Computed values

gaseous SnMe3F⁻, doublet, anion of: fluorotrimethyltin; ωB97X-D3(BJ) (remark: the ion is at best metastable); Hirshfeld charge on the Sn atom 0.25 e; least positive Hirshfeld charge on one methyl ligand -0.30 e; most positive Hirshfeld charge on one methyl ligand -0.25 e; Hirshfeld charge on the F atom -0.45 e; Hirshfeld spin population on the Sn atom 0.60; lowest Hirshfeld spin population on one methyl ligand 0.03
gaseous SnCl3(SMe)⁺, doublet, cation of: trichloro(methanethiolato)tin; ωB97X-D3(BJ); Hirshfeld charge on the Sn atom 0.61 e; least positive Hirshfeld charge on one Cl atom -0.06 e; most positive Hirshfeld charge on one Cl atom -0.04 e; Hirshfeld charge on the methanethiolato ligand 0.55 e; Hirshfeld spin population on the Sn atom 0.03; lowest Hirshfeld spin population on one Cl atom 0.00
gaseous Sn(SiH3)2, name: bis(silyl)tin; ωB97X-D3(BJ); Hirshfeld charge on the Sn atom 0.19 e; Hirshfeld charge on each silyl ligand -0.10 e
gaseous Sn(allyl)Me3⁻, doublet, anion of: (allyl)trimethyltin; ωB97X-D3(BJ) (remark: the ion is at best metastable); Hirshfeld charge on the Sn atom 0.23 e; Hirshfeld charge on the allyl ligand -0.43 e; least positive Hirshfeld charge on one methyl ligand -0.30 e; most positive Hirshfeld charge on one methyl ligand -0.25 e; Hirshfeld spin population on the Sn atom 0.45; Hirshfeld spin population on the allyl ligand 0.32
gaseous SnOBr2⁻, doublet, anion of: dibromooxotin; ωB97X-D3(BJ); Hirshfeld charge on the Sn atom 0.23 e; Hirshfeld charge on the O atom -0.52 e; Hirshfeld charge on each Br atom -0.35 e; Hirshfeld spin population on the Sn atom 0.34; Hirshfeld spin population on the O atom 0.46; Hirshfeld spin population on each Br atom 0.10
gaseous SnCl3(OiPr)⁺, doublet, cation of: trichloro(isopropoxo)tin; ωB97X-D3(BJ) (remark: the ion is at best metastable); Hirshfeld charge on the Sn atom 0.69 e; least positive Hirshfeld charge on one Cl atom -0.06 e; most positive Hirshfeld charge on one Cl atom -0.04 e; Hirshfeld charge on the isopropoxo ligand 0.47 e; Hirshfeld spin population on the Sn atom 0.01; lowest Hirshfeld spin population on one Cl atom 0.00
gaseous Sn(NMe2), name: (dimethylamido)tin; ωB97X-D3(BJ); Hirshfeld charge on the Sn atom 0.17 e; Hirshfeld charge on the dimethylamido ligand -0.17 e; Hirshfeld spin population on the Sn atom 0.92; Hirshfeld spin population on the dimethylamido ligand 0.08
gaseous SnFBr3, name: tribromofluorotin; ωB97X-D3(BJ); Hirshfeld charge on the Sn atom 0.55 e; Hirshfeld charge on the F atom -0.28 e; Hirshfeld charge on each Br atom -0.09 e
gaseous Sn(GeH3)Cl3, name: trichloro(germyl)tin; ωB97X-D3(BJ); Hirshfeld charge on the Sn atom 0.44 e; Hirshfeld charge on the germyl ligand 0.13 e; Hirshfeld charge on each Cl atom -0.19 e
gaseous SnH2(CF3), name: dihydrido(trifluoromethyl)tin; ωB97X-D3(BJ); Hirshfeld charge on the Sn atom 0.34 e; Hirshfeld charge on each H atom -0.07 e; Hirshfeld charge on the trifluoromethyl ligand -0.20 e; Hirshfeld spin population on the Sn atom 0.79; Hirshfeld spin population on each H atom 0.06; Hirshfeld spin population on the trifluoromethyl ligand 0.09
gaseous SnH2(PH3), name: dihydrido(phosphine)tin; ωB97X-D3(BJ); Hirshfeld charge on the Sn atom 0.03 e; Hirshfeld charge on each lone H on the central Sn -0.14 e; Hirshfeld charge on the phosphine ligand 0.25 e
gaseous SnCl3(OPh)⁻, doublet, anion of: trichloro(phenoxo)tin; ωB97X-D3(BJ); Hirshfeld charge on the Sn atom 0.43 e; least positive Hirshfeld charge on one Cl atom -0.35 e; most positive Hirshfeld charge on one Cl atom -0.30 e; Hirshfeld charge on the phenoxo ligand -0.45 e; Hirshfeld spin population on the Sn atom 0.44; lowest Hirshfeld spin population on one Cl atom 0.09